Calculated properties

| Compound | Symmetry | System | Theory | Remark | Result |
|---|---|---|---|---|---|
| NaNbO2 | P-6m2 | - | r2SCAN | - | net magnetic moment 0.00 μB/atom |
| La2CeO5 | Imm2 | no spin | r2SCAN | - | bulk modulus 120 GPa |
| K3NaO6S4 | P-3m1 | - | HSE06 | without LO-TO splitting | highest zone-center phonon frequency 1160 cm-1 |
| SbSnTe | P-3m1 | - | r2SCAN | - | formation energy -0.17 eV/atom |
| SrCaAu2 | Fm-3m | - | PBEsol | - | volume 24.7 Å³/atom |
| SrPtRh2O6 | C2/c | - | r2SCAN | - | density 6.94 g/cm³; energy above competing phases 26 meV/atom; cohesive energy 4.88 eV/atom |
| Cd3Li6Pt4Zr2 | I4/mmm | wavelength: 633, thickness: 10 | PBEsol, from the optical spectrum | - | plasma energy of the free electrons 5.31 eV |
| Ge2Li2S5 | Cmc21 | - | r2SCAN | - | net magnetic moment 0.00 μB/atom |